[B3LYP-D4/C-PCM with no outer waters] [Zr(C6H4NO2)(OH)3(H2O)] in water, distorted octahedral, singlet, ligand bound by 1 carboxyl O and 1 ring N; ligand, in any protonation state: picolinate: Zr–O(carboxyl) bond length = 2.166 angstrom, Zr–N(ring) bond length = 2.408 angstrom, shortest bond distance r(Zr–OH) = 1.992 angstrom, longest Zr–O(hydroxo) distance = 2.004 angstrom, d(Zr–OH2) = 2.365 angstrom